First-principles data

CH3CH(CH3)NC(CH3)NC(CH2)CH3* fragmentation step giving CH3CH(CH3)NC(CH3)N* + CH3CCH2* on a θ-CuAl2(001) slab terminated by Al
functional: harmonic transition-state theory on rev-vdW-DF2
remark: this method missed its lab check on barriers
log10 of the forward rate constant in s⁻¹ (200 °C): 3.9
log10 of the forward rate constant in s⁻¹ (300 °C): 5.7
log10 of the forward rate constant in s⁻¹ (400 °C): 6.9
log10 of the backward rate constant in s⁻¹ (300 °C, per site at unit coverages): -5.5

step in which adsorbed RhCl(CO)2 and adsorbed Al react to give adsorbed Rh(CO)2 and adsorbed AlCl on Rh(211)
functional: harmonic transition-state theory on r2SCAN+rVV10//rev-vdW-DF2
remark: the same calculation in rev-vdW-DF2 missed its lab check on barriers; a lower path, on which other bonds change too, may exist; the slab's lower magnetic state isn't used
log10 of the forward rate constant in s⁻¹ (200 °C, per site at unit coverages): 8.7
log10 of the forward rate constant in s⁻¹ (300 °C, per site at unit coverages): 9.4
log10 of the forward rate constant in s⁻¹ (400 °C, per site at unit coverages): 9.9
log10 of the backward rate constant in s⁻¹ (300 °C, per site at unit coverages): 5.0

step in which adsorbed Ir(CH2CHCH2)(CO)3 and adsorbed O react to give adsorbed Ir(CH2CHCH)(CO)3 and adsorbed OH on Ir(111)
functional: harmonic transition-state theory on RPBE//rev-vdW-DF2
remark: a bond is so stretched that an adsorbate may be little more than its pieces; a ligand is bound by another atom than usual
log10 of the forward rate constant in s⁻¹ (200 °C, per site at unit coverages): -4.2
log10 of the forward rate constant in s⁻¹ (300 °C, per site at unit coverages): -1.3
log10 of the forward rate constant in s⁻¹ (400 °C, per site at unit coverages): 0.7

Al(N(CH3)2)2* + RhCl(CO)2* → Al(N(CH3)2)2Cl* + Rh(CO)2* on the Al/Rh-terminated RhAl(110) surface
functional: harmonic transition-state theory on optB88-vdW//rev-vdW-DF2
remark: the same calculation in rev-vdW-DF2 missed its lab check on barriers
log10 of the forward rate constant in s⁻¹ (200 °C, per site at unit coverages): 13.0
log10 of the forward rate constant in s⁻¹ (300 °C, per site at unit coverages): 13.1
log10 of the forward rate constant in s⁻¹ (400 °C, per site at unit coverages): 13.1
log10 of the backward rate constant in s⁻¹ (300 °C, per site at unit coverages): 4.2

formation of TiCl* and an adsorbed chlorine atom from TiCl2* on silicon-terminated C49-type TiSi2(021) (Miller indices for a < c < b)
functional: harmonic transition-state theory on RPBE//rev-vdW-DF2
log10 of the forward rate constant in s⁻¹ (200 °C): 12.5
log10 of the forward rate constant in s⁻¹ (300 °C): 12.6
log10 of the forward rate constant in s⁻¹ (400 °C): 12.6
log10 of the backward rate constant in s⁻¹ (300 °C, per site at unit coverages): 9.6

step in which adsorbed CCCCHO and adsorbed O react to give adsorbed CCCCO and adsorbed OH on Mo(110)
functional: harmonic transition-state theory on r2SCAN+rVV10//rev-vdW-DF2
remark: the same calculation in rev-vdW-DF2 missed its lab check on barriers
log10 of the forward rate constant in s⁻¹ (200 °C, per site at unit coverages): -7.5
log10 of the forward rate constant in s⁻¹ (300 °C, per site at unit coverages): -3.9
log10 of the forward rate constant in s⁻¹ (400 °C, per site at unit coverages): -1.3
log10 of the backward rate constant in s⁻¹ (300 °C, per site at unit coverages): 8.4

surface reaction TaI5* + AlH3* ⟶ AlH3I* + TaI4* on the Al-terminated Al3Ta(110) slab
functional: harmonic transition-state theory on optB88-vdW//rev-vdW-DF2
remark: the same calculation in rev-vdW-DF2 missed its lab check on barriers; further bonds break past the saddle
log10 of the forward rate constant in s⁻¹ (200 °C, per site at unit coverages): 7.3
log10 of the forward rate constant in s⁻¹ (300 °C, per site at unit coverages): 8.2
log10 of the forward rate constant in s⁻¹ (400 °C, per site at unit coverages): 8.8
log10 of the backward rate constant in s⁻¹ (300 °C, per site at unit coverages): -2.4

SiCl2I2* → SiClI2* + Cl* on the Si-terminated tetragonal MoSi2(112) surface
functional: harmonic transition-state theory on r2SCAN+rVV10//rev-vdW-DF2
remark: the same calculation in rev-vdW-DF2 missed its lab check on barriers; an adsorbate has partly split; the path may rise further; the barrier may be far too high, as the path may not begin at the reactant's lowest pose; only an estimate, as no saddle converged
log10 of the forward rate constant in s⁻¹ (200 °C): 8.1
log10 of the forward rate constant in s⁻¹ (300 °C): 8.9
log10 of the forward rate constant in s⁻¹ (400 °C): 9.5

the reaction N2H4* + F* → NH2NH* + HF* on W(110)
functional: harmonic transition-state theory on optB88-vdW//rev-vdW-DF2
remark: the same calculation in rev-vdW-DF2 missed its lab check on barriers; a lower minimum lies just before the saddle
log10 of the forward rate constant in s⁻¹ (200 °C, per site at unit coverages): 5.6
log10 of the forward rate constant in s⁻¹ (300 °C, per site at unit coverages): 7.1
log10 of the forward rate constant in s⁻¹ (400 °C, per site at unit coverages): 8.1

IrH(PF3)2(ads) → Ir(PF3)2(ads) + H(ads) on Si-terminated IrSi(011) (axes b < a < c)
functional: harmonic transition-state theory on RPBE//rev-vdW-DF2
log10 of the forward rate constant in s⁻¹ (200 °C): 8.6
log10 of the forward rate constant in s⁻¹ (300 °C): 9.4
log10 of the forward rate constant in s⁻¹ (400 °C): 10.0
log10 of the backward rate constant in s⁻¹ (300 °C, per site at unit coverages): 11.2

the reaction Ni(NO)* → Ni* + NO* on Al/Ni-terminated NiAl(110)
functional: harmonic transition-state theory on RPBE//rev-vdW-DF2
remark: an earlier saddle may be higher
log10 of the forward rate constant in s⁻¹ (200 °C): -0.5
log10 of the forward rate constant in s⁻¹ (300 °C): 1.5
log10 of the forward rate constant in s⁻¹ (400 °C): 3.0
log10 of the backward rate constant in s⁻¹ (300 °C, per site at unit coverages): 11.0

reaction Ru(cymene)(tmm)* + O* → Ru(cyclo[C(CH(CH3)2)CHCHC(CH2)CHCH])(tmm)* + OH* on Ru(0001), cymene: p-cymene, tmm: trimethylenemethane
functional: harmonic transition-state theory on rev-vdW-DF2
remark: this method missed its lab check on barriers
log10 of the forward rate constant in s⁻¹ (200 °C, per site at unit coverages): -1.0
log10 of the forward rate constant in s⁻¹ (300 °C, per site at unit coverages): 1.4
log10 of the forward rate constant in s⁻¹ (400 °C, per site at unit coverages): 3.1
log10 of the backward rate constant in s⁻¹ (300 °C, per site at unit coverages): -21.8

the reaction Al(C2H5)I* → Al(C2H5)* + I* on Al-terminated γ-TiAl(110)
functional: harmonic transition-state theory on rev-vdW-DF2
remark: this method missed its lab check on barriers
log10 of the forward rate constant in s⁻¹ (200 °C): 12.0
log10 of the forward rate constant in s⁻¹ (300 °C): 12.0
log10 of the forward rate constant in s⁻¹ (400 °C): 12.1
log10 of the backward rate constant in s⁻¹ (300 °C, per site at unit coverages): 12.0

splitting of chemisorbed SiI3 into adsorbed SiI2 and an iodine adatom on Si-terminated NiSi2(111)
functional: harmonic transition-state theory on rev-vdW-DF2
remark: this method missed its lab check on barriers; an earlier saddle may be higher; no saddle was found on the path; a reactant or product has no intact minimum
log10 of the forward rate constant in s⁻¹ (200 °C): 12.8
log10 of the forward rate constant in s⁻¹ (300 °C): 13.0
log10 of the forward rate constant in s⁻¹ (400 °C): 13.1

splitting of chemisorbed AlH(CH3)Cl into adsorbed AlH(CH3) and a chlorine adatom on Al-terminated Al3Ti(110)
functional: harmonic transition-state theory on r2SCAN+rVV10//rev-vdW-DF2
remark: the same calculation in rev-vdW-DF2 missed its lab check on barriers
log10 of the forward rate constant in s⁻¹ (200 °C): 10.3
log10 of the forward rate constant in s⁻¹ (300 °C): 10.7
log10 of the forward rate constant in s⁻¹ (400 °C): 11.0
log10 of the backward rate constant in s⁻¹ (300 °C, per site at unit coverages): 12.3
log10 of the reaction probability per collision from the gas (300 °C): 0.0

RuH(PF3)2* → RuH(PF3)* + PF3* on Ru/Si-terminated RuSi(110) with the CsCl structure
functional: harmonic transition-state theory on RPBE//rev-vdW-DF2
log10 of the forward rate constant in s⁻¹ (200 °C): 0.4
log10 of the forward rate constant in s⁻¹ (300 °C): 2.6
log10 of the forward rate constant in s⁻¹ (400 °C): 4.1
log10 of the backward rate constant in s⁻¹ (300 °C, per site at unit coverages): 3.2

formation of Ta(CH3OH)(CH3O)2(NH2)* from Ta(CH3O)3(NH3)* on the N-terminated (10-11) facet of ε-phase TaN
functional: harmonic transition-state theory on rev-vdW-DF2
remark: this method missed its lab check on barriers; the barrier may be too low, as DFT didn't follow the whole path
log10 of the forward rate constant in s⁻¹ (200 °C): 0.9
log10 of the forward rate constant in s⁻¹ (300 °C): 3.2
log10 of the forward rate constant in s⁻¹ (400 °C): 4.8
log10 of the backward rate constant in s⁻¹ (300 °C): 7.7

the reaction MoO(OH)* + H* → MoO* + H2O* on Si-terminated Mo3Si(110)
functional: harmonic transition-state theory on r2SCAN+rVV10//rev-vdW-DF2
remark: the same calculation in rev-vdW-DF2 missed its lab check on barriers; the saddle is only one stage's, and another may be higher; DFT didn't follow the whole path
log10 of the forward rate constant in s⁻¹ (200 °C, per site at unit coverages): 1.5
log10 of the forward rate constant in s⁻¹ (300 °C, per site at unit coverages): 3.6
log10 of the forward rate constant in s⁻¹ (400 °C, per site at unit coverages): 5.1
log10 of the backward rate constant in s⁻¹ (300 °C, per site at unit coverages): 10.3

cyclo[CH(SiCl)CHCHCHCH]* → C5H5* + SiCl* on the Si-terminated (011) surface of MnP-type RhSi (b < a < c)
functional: harmonic transition-state theory on r2SCAN+rVV10//rev-vdW-DF2
remark: the same calculation in rev-vdW-DF2 missed its lab check on barriers
log10 of the forward rate constant in s⁻¹ (200 °C): 5.2
log10 of the forward rate constant in s⁻¹ (300 °C): 6.6
log10 of the forward rate constant in s⁻¹ (400 °C): 7.6
log10 of the backward rate constant in s⁻¹ (300 °C, per site at unit coverages): 9.8

the reaction SiF3I* → SiF2I* + F* on Ni/Si-terminated NiSi(111)
functional: harmonic transition-state theory on rev-vdW-DF2
remark: this method missed its lab check on barriers; only an estimate, as no saddle converged
log10 of the forward rate constant in s⁻¹ (200 °C): 8.5
log10 of the forward rate constant in s⁻¹ (300 °C): 9.1
log10 of the forward rate constant in s⁻¹ (400 °C): 9.5
log10 of the backward rate constant in s⁻¹ (300 °C, per site at unit coverages): -2.1
log10 of the reaction probability per collision from the gas (300 °C): -4.0

reaction Ti(CH3CH(CH3)O)3(NH2)* + H* → Ti(CH3CH(CH3)O)2(NH2)* + CH3CH(CH3)OH* on N/Ti-terminated TiN(100)
functional: harmonic transition-state theory on RPBE//rev-vdW-DF2
remark: the saddle is only one stage's, and another may be higher; DFT didn't follow the whole path
log10 of the forward rate constant in s⁻¹ (200 °C, per site at unit coverages): -3.0
log10 of the forward rate constant in s⁻¹ (300 °C, per site at unit coverages): 0.0
log10 of the forward rate constant in s⁻¹ (400 °C, per site at unit coverages): 2.1
log10 of the backward rate constant in s⁻¹ (300 °C, per site at unit coverages): 7.4

reaction Ta((CH3)3CN)(N(CH3)2)* → Ta(N(CH3)2)* + (CH3)3CN* on Si-terminated TaSi2(10-12)
functional: harmonic transition-state theory on RPBE//rev-vdW-DF2
log10 of the forward rate constant in s⁻¹ (200 °C): -2.6
log10 of the forward rate constant in s⁻¹ (300 °C): 0.1
log10 of the forward rate constant in s⁻¹ (400 °C): 2.1
log10 of the backward rate constant in s⁻¹ (300 °C, per site at unit coverages): 2.3

dissociation of adsorbed PF2O into adsorbed PF2 and O on Co(0001)
functional: harmonic transition-state theory on RPBE//rev-vdW-DF2
log10 of the forward rate constant in s⁻¹ (200 °C): -0.1
log10 of the forward rate constant in s⁻¹ (300 °C): 2.1
log10 of the forward rate constant in s⁻¹ (400 °C): 3.7
log10 of the backward rate constant in s⁻¹ (300 °C, per site at unit coverages): 4.1

step in which adsorbed CH2CO and adsorbed O react to give adsorbed CHCO and adsorbed OH on Ni(111)
functional: harmonic transition-state theory on rev-vdW-DF2
remark: this method missed its lab check on barriers
log10 of the forward rate constant in s⁻¹ (200 °C, per site at unit coverages): 3.4
log10 of the forward rate constant in s⁻¹ (300 °C, per site at unit coverages): 5.1
log10 of the forward rate constant in s⁻¹ (400 °C, per site at unit coverages): 6.3
log10 of the backward rate constant in s⁻¹ (300 °C, per site at unit coverages): 2.8